Computed values

r2SCAN run on rhombohedral IrPt3Al4 in R3, rhombohedral, spin-paired calculation finished: crystallographic density D_x = 12.76 g/cm^3, cohesive energy E_c = 5.85 eV/atom, electronic DOS g(E_F) = 0.449 per eV per atom